DFT results

Task: estimate the r2SCAN result for CaCd₂C₃N₆ [C2/m].
Answer: ρ 3.896 g/cm3, average nearest-neighbour interatomic distance 1.523 angstrom, lattice constant a 6.218 angstrom, cell parameter along the b axis 10.76 angstrom, cell parameter along the c axis 5.326 angstrom and cell angle beta (conventional cell) 112.9 deg